Computed values

ordered In0.5Al0.5N (P3m1, #156) (+1% [0001] uniaxial strain) was studied in PET-MAD-S 1.6 (machine-learned potential), where its E_strain equals 1.213 meV atom⁻¹ and its uniaxial stress (tension positive) equals 3.059 GPa.

Within PET-OMat-S (machine-learned potential), WPt (P4/mmm, #123) (-4.5% [110] uniaxial strain) is found to have an E_strain of 18.84 meV atom⁻¹ and a uniaxial stress (tension positive) of -8.261 GPa.

InAlSb2 (P-4m2) (+2.4% uniaxial strain along [001], other dimensions held) was studied in GGA-PBE, where its E_strain equals 3.891 meV atom⁻¹ and its uniaxial stress (tension positive) equals 1.511 GPa.

Within MACE-MPA-0 (machine-learned potential), zinc-blende indium arsenide (F-43m, #216) ((001) biaxial strain, ε∥ = -4.5%, ε⊥ = 0) is found to have an E_strain of 47.30 meV atom⁻¹ and a ⟨σ∥⟩ (tension positive) of -6.237 GPa.

Within PET-MAD-S 1.6 (machine-learned potential), YScAlN3 (Imm2, #44) (biaxially strained by +1.2% in the (001) plane) is found to have an E_strain of 4.359 meV atom⁻¹ and a ⟨σ∥⟩ (tension positive) of 4.942 GPa.

Within r2SCAN+D3(BJ), ordered Ti0.5Zr0.5S2 (P-3m1, #164) (biaxially strained by -1.2% in the (0001) plane) is found to have an E_strain of 3.652 meV atom⁻¹ and a ⟨σ∥⟩ (tension positive) of -2.192 GPa.

ordered W0.75Mo0.25O3 (I4mm, #107) ((001) biaxial strain, ε∥ = +2.4%, ε⊥ = 0) was studied in SevenNet-l3i5 (machine-learned potential), where its E_strain equals 26.41 meV atom⁻¹ and its ⟨σ∥⟩ (tension positive) equals 11.62 GPa.

alpha-zinc phosphide (biaxially strained by +3% in the (100) plane) was studied in GGA-PBEsol, where its E_strain equals 14.07 meV atom⁻¹ and its ⟨σ∥⟩ (tension positive) equals 4.324 GPa.

tetragonal Ruddlesden-Popper Sr3Hf2O7 (-1% [110] uniaxial strain) was studied in SevenNet-l3i5 (machine-learned potential), where its E_strain equals 0.870 meV atom⁻¹ and its uniaxial stress (tension positive) equals -1.860 GPa.

In2GaAlO6 (P-6m2, #187) (biaxially strained by -1% in the (0001) plane) was studied in GGA-PBE, where its E_strain equals 2.235 meV atom⁻¹ and its ⟨σ∥⟩ (tension positive) equals -3.143 GPa.

ordered Hf0.6Ti0.4N (R-3m, #166) (+2% [0001] uniaxial strain) was studied in PET-OMAD-S (machine-learned potential), where its E_strain equals 3.265 meV atom⁻¹ and its uniaxial stress (tension positive) equals 5.083 GPa.

Within PET-OMAD-S (machine-learned potential), ZrMoN2 (P-6m2) (+1% uniaxial strain along [1-100]) is found to have an E_strain of 0.893 meV atom⁻¹ and a uniaxial stress (tension positive) of 2.735 GPa.